Simulation summary

Q: What does PET-OMat-S (machine-learned potential) give for K₃P [P6/mmm]?
A: The atomic volume is 48 A^3/atom.